Calculated properties

CaPtAl (P-62m) by BLYP -> N(E) within ~0.2 eV of EF 0.462 states/eV per atom
MAX-phase Ti₂AlN by HSE06 -> N(E) within ~0.2 eV of EF 0.354 states/eV per atom
Y₃PdAg₂ (P-3m1, #164) by LDA -> N(E) within ~0.2 eV of EF 0.679 states/eV per atom
NbMo₅PtIr (Pmm2, #25) by HSE12s+SOC -> N(E) within ~0.2 eV of EF 0.845 states/eV per atom
LaAgAlSi₂ (I4mm, #107) by BLYP -> N(E) within ~0.2 eV of EF 0.325 states/eV per atom
TiPtRhZn (I-4m2, #119), on the lattice of TiPtNiZn by HISS+SOC -> N(E) within ~0.2 eV of EF 0.316 states/eV per atom, average Fermi velocity 7.259 10⁵ m/s
VAg (P4/nmm, #129), on the lattice of TiAg by HSE06 -> N(E) within ~0.2 eV of EF 0.440 states/eV per atom, spin polarization near the Fermi level 52.33 %, max. atomic spin moment ms 1.121 μB
barium disilicide (BaSi₂) (P6/mmm, #191), -2% biaxial strain in the (11-20) plane by MS-B86bl -> N(E) within ~0.2 eV of EF 0.543 states/eV per atom, average Fermi velocity 5.753 10⁵ m/s, ΔE vs. the undeformed cell 5.705 meV/atom, mean in-plane stress σ∥ (positive = tensile) -2.085 GPa
Ba₂IrZnN (P4/mmm, #123), +1% uniaxial strain along [110] by N12 -> N(E) within ~0.2 eV of EF 0.470 states/eV per atom, ΔE vs. the undeformed cell 0.136 meV/atom, applied uniaxial stress (σ > 0 for tension) 0.190 GPa
TiNi₂Al₃ (P4/mmm, #123), on the lattice of CoNi2Al3 by LDA -> N(E) within ~0.2 eV of EF 0.459 states/eV per atom
WCo₂Al₃ (P4/mmm, #123) by MS-PBEl -> N(E) within ~0.2 eV of EF 0.534 states/eV per atom
HfCu (P4/nmm) by SOGGA -> N(E) within ~0.2 eV of EF 0.524 states/eV per atom, average Fermi velocity 4.937 10⁵ m/s, shear modulus (VRH average) 63.70 GPa, Young's modulus E in the Hill approximation 166.2 GPa, elastic tensor component C11 202.1 GPa, elastic tensor component C12 99.20 GPa
tin monophosphide (SnP) (I4mm, #107) by PBEsol -> N(E) within ~0.2 eV of EF 0.248 states/eV per atom, average Fermi velocity 13.65 10⁵ m/s, shear modulus (VRH average) 40.15 GPa, Young's modulus E in the Hill approximation 100.6 GPa, elastic tensor component C11 167.3 GPa, elastic tensor component C12 65.91 GPa
FeGaPb (F-43m) by LDA (remark: not the ground state) -> N(E) within ~0.2 eV of EF 1.339 states/eV per atom, average Fermi velocity 2.801 10⁵ m/s, spin polarization near the Fermi level -54.99 %, max. atomic spin moment ms 1.247 μB
ScZr₃N (Pm-3m, #221) by HSE06 -> N(E) within ~0.2 eV of EF 0.746 states/eV per atom
MoAl (Cmcm, #63) by optB88-vdW -> N(E) within ~0.2 eV of EF 0.748 states/eV per atom, average Fermi velocity 3.502 10⁵ m/s
Ni2CuIn (P4/mmm) by r²SCAN-L -> N(E) within ~0.2 eV of EF 0.357 states/eV per atom, average Fermi velocity 4.315 10⁵ m/s
SnCu (R-3m) by TPSS -> N(E) within ~0.2 eV of EF 0.347 states/eV per atom, average Fermi velocity 12.70 10⁵ m/s, relative total energy (P63/mmc phase taken as zero) 151.8 meV/atom
Tl₂CdSnTe₃Se (Cm, #8) by PBEsol -> N(E) within ~0.2 eV of EF 0.386 states/eV per atom
Ni3Sn (Pm-3m), on the lattice of Ni3Ga by mBEEF -> N(E) within ~0.2 eV of EF 0.531 states/eV per atom, average Fermi velocity 1.805 10⁵ m/s, spin polarization near the Fermi level -24.29 %, max. atomic spin moment ms 0.042 μB
HgGaBr (P3m1), on the lattice of HgGaCl by LDA -> N(E) within ~0.2 eV of EF 0.035 states/eV per atom
Cu₂SnTe₃ (Imm2, #44), +2% biaxial strain in the (010) plane by r²SCAN+SOC -> N(E) within ~0.2 eV of EF 0.111 states/eV per atom, ΔE vs. the undeformed cell 6.630 meV/atom, mean in-plane stress σ∥ (positive = tensile) 1.813 GPa
Ti₂NiAu (P4mm, #99), -1.2% biaxial strain in the (100) plane by HSEsol -> N(E) within ~0.2 eV of EF 0.470 states/eV per atom, average Fermi velocity 4.263 10⁵ m/s, ΔE vs. the undeformed cell 2.806 meV/atom, mean in-plane stress σ∥ (positive = tensile) -2.589 GPa
BaMgIn3 (I-4m2), -1% biaxial strain in the (001) plane by PBEsol -> N(E) within ~0.2 eV of EF 0.309 states/eV per atom, ΔE vs. the undeformed cell 1.338 meV/atom, mean in-plane stress σ∥ (positive = tensile) -0.772 GPa
NbCu (P63/mmc) by PBEsol -> N(E) within ~0.2 eV of EF 0.609 states/eV per atom, average Fermi velocity 2.863 10⁵ m/s, unscreened plasma energy averaged over polarisation directions 2.886 eV, bare in-plane plasma frequency ωp,ab 2.977 eV, intraband plasma energy for polarisation parallel to the c axis 2.696 eV, bulk resistivity × MFP, directional mean 23.10 10⁻¹⁶ Ω m²
Nb₅Mo₃ (P4/mmm, #123), -2% biaxial strain in the (100) plane by OFR2 -> N(E) within ~0.2 eV of EF 0.766 states/eV per atom
InAl₃N₂As₂ (P3m1, #156), at 10 GPa by HSE06 -> N(E) within ~0.2 eV of EF 0.040 states/eV per atom
NbRh (P4/mmm), +2.4% shear strain between [100] and [001] by PBEsol -> N(E) within ~0.2 eV of EF 0.812 states/eV per atom, average Fermi velocity 6.107 10⁵ m/s, ΔE vs. the undeformed cell 3.159 meV/atom, shear stress 2.749 GPa
IrNiCu2 (P4mm) by vdW-DF3-opt1 -> N(E) within ~0.2 eV of EF 1.060 states/eV per atom, average Fermi velocity 2.754 10⁵ m/s
Al₅N₂As₃ (R3m, #160) by HSEsol -> N(E) within ~0.2 eV of EF 0.038 states/eV per atom
Sc₃AlSi₂ (Immm, #71) by PBEsol -> N(E) within ~0.2 eV of EF 0.587 states/eV per atom, shear modulus (VRH average) 65.06 GPa, Young's modulus E in the Hill approximation 159.7 GPa, νH 0.227, longitudinal sound speed in the polycrystalline material 7.482 km s⁻¹, speed of sound (shear waves, polycrystal) 4.444 km s⁻¹
RbZn₄P₂Bi (R-3m, #166) by r²SCAN+SOC -> N(E) within ~0.2 eV of EF 0.142 states/eV per atom